With r2SCAN, we obtain for Rh5MgY2Ge2 (space group P4/mbm, no. 127) a V_zz(Y) of 4.84 ×10²¹ V/m², an Y-site field-gradient asymmetry parameter of 0.95, a V_zz(Mg) of -0.05 ×10²¹ V/m², a Mg-site field-gradient asymmetry parameter of 0.00, an absolute value of eQV_zz/h at the magnesium nucleus of 0.231 MHz and a highest-frequency Mg NQR line of 0.069 MHz.
Calculations on PtFe4Nb (space group F-43m, no. 216) with r2SCAN yield a local magnetic moment on Nb of -0.81 μB, a local magnetic moment on Fe of 2.61 μB and a local magnetic moment on Pt of 0.26 μB.